NaLiCdSiSe4 (Pc) by HSE06+D3 -> calculated min. direct gap 2.79 eV, calculated electronic band gap E<sub>g</sub> with SOC included 2.78 eV, ρ<sub>calc</sub> 4.09 g/cm3, signed distance to the hull of all other phases (positive above) 38 meV per atom